| crystal | space group | method | result |
|---|---|---|---|
| H3PO2Cl | P1 | r²SCAN+D4 | average volume per atom 14.1 A^3/atom |
| BeMgH4 | I-4, No. 82 | r²SCANh | calculated E_gap 5.54 eV |
| ZnBi2Se4 | Fd-3m, No. 227 | r²SCAN | theoretical density 6.67 g cm⁻³; signed distance to the hull of all other phases (positive above) 78 meV per atom; energy of cohesion 2.78 eV atom⁻¹ |
| BeLi2P4O12 | P-421c, No. 114 | r²SCAN | E_f -2.44 eV atom⁻¹ |